Calculated properties

crystal  symmetry  system  method  remark  result
rhombohedral CaZrN2  #166  under an applied pressure of 4 GPa  r2SCAN  without LO-TO splitting  ω_max(Γ) 630 1/cm
cubic CoAsS  #198  at the lattice parameters of RhAsS  r2SCAN  -  mean nearest-neighbour distance 2.361 angstrom; ⟨d⟩ from the Co site to its 6 NNs 2.425 angstrom